DFT results

Crystal, Symmetry, Case, Functional, Remark, Result
Ti4VFe5 (110), P4/mmm, 8.2 Å film, r2SCAN, doubtful, net magnetization 0.3 μ_B/atom
SrPdAs, P63/mmc, "Co substituting for Pd, 1 in 8", MGGAC, doubtful, average DOS within approximately ±0.4 eV of the Fermi level 0.310 states/eV per atom